{"formula": "CaZrP", "sg": "P4/nmm", "case": "(100) surface, film 10.3 angstroms in thickness", "xc": "LDA", "D(E) averaged from about 0.2 eV below to about 0.2 eV above EF [states/eV per atom]": 0.645}
{"formula": "HfZr2", "sg": "P6/mmm", "case": "(10-11) surface, film 10.0 angstroms in thickness", "xc": "LDA (VWN)", "D(E) averaged from about 0.2 eV below to about 0.2 eV above EF [states/eV per atom]": 1.486}
{"formula": "BaMn2Bi2", "sg": "I4/mmm", "case": "(101) surface, film 4.3 angstroms in thickness", "xc": "r2SCAN", "remark": "not the ground state", "D(E) averaged from about 0.2 eV below to about 0.2 eV above EF [states/eV per atom]": 0.627, "electron spin polarization in an energy window around EF [%]": -74.80, "maximum local spin moment [Bohr magnetons]": 4.559}
{"formula": "NbTi2C3", "sg": "P-3m1", "xc": "rev-vdW-DF2", "D(E) averaged from about 0.2 eV below to about 0.2 eV above EF [states/eV per atom]": 0.283}
{"formula": "Ag2In3", "sg": "C2/m", "xc": "optB88-vdW", "remark": "doubtful: it relaxed to a cell whose proportions differ from the given one's by over 8%", "D(E) averaged from about 0.2 eV below to about 0.2 eV above EF [states/eV per atom]": 0.374}
{"formula": "η-TiNi3", "sg": "P6_3/mmc", "case": "(0001) surface, film 18.5 angstroms in thickness", "xc": "LDA", "D(E) averaged from about 0.2 eV below to about 0.2 eV above EF [states/eV per atom]": 0.407}
{"formula": "Co3Pd", "case": "thin (0001)-oriented layer, t ≈ 8 Å, outermost Pd atoms replaced with Ni", "xc": "PBEsol", "D(E) averaged from about 0.2 eV below to about 0.2 eV above EF [states/eV per atom]": 0.807, "electron spin polarization in an energy window around EF [%]": -62.10, "maximum local spin moment [Bohr magnetons]": 1.821}
{"formula": "Zr2Co2Al", "sg": "Immm", "case": "(100) surface, film 6.0 angstroms in thickness", "xc": "HSE06", "D(E) averaged from about 0.2 eV below to about 0.2 eV above EF [states/eV per atom]": 0.721}